First-principles data

Crystal & Case & Method & Remark & Result \\
\hline
w-AlN:Lu with Lu at 16.7% of cation sites & (0001) film at +3% biaxial strain, one quasi-random Al40Lu8N48 cell, lowest unconstrained path found for polarization reversal in 48 formula units & r2SCAN+rVV10 & - & transition-state volume per cation 23.29 Å^3; (c/a)_TS 1.492; calculated E_gap (at the transition state) 3.33 eV \\
tetragonal P42/nmc phase of Hf₀.₅Zr₀.₅O₂ with 1.56% of the O sublattice left vacant without charge compensation & clamped to the polar phase's (111) plane at +2% biaxial strain, in its own lowest orientation, one quasi-random Hf16Zr16O63 cell & r2SCAN+rVV10 & the tetragonal cell is distorted, and is tetragonal only on average & volume per cation 33.91 Å^3; mean of the two in-plane normal stresses (positive in tension) 1.3 GPa \\
rock salt Al0.67Sc0.33N with P on 8.33% of the anion sites & stress-free, one quasi-random Al32Sc16P4N44 cell & r2SCAN+rVV10 & - & volume per cation 20.13 Å^3 \\
w-ZnO:Be with Be at 8.33% of cation sites & stress-free, one quasi-random Zn44Be4O48 cell, uniform polarization reversal through the layered hexagonal structure & r2SCAN+rVV10 & - & transition-state volume per cation 21.80 Å^3; (c/a)_TS 1.352; calculated E_gap (at the transition state) 1.64 eV \\